Calculated properties

Nb3W3Zr2 (Immm, orthorhombic), [100], [001] shear strain component = +2.4% by CHGNet 0.3.0 (machine-learned potential) => strain energy 1.352 meV/atom, shear component of the stress tensor 0.924 GPa
InNb3 (Pm-3n, cubic), +2% (001) biaxial strain by PET-OMAD-S (machine-learned potential) => strain energy 9.023 meV/atom, mean biaxial stress (tension positive) 3.885 GPa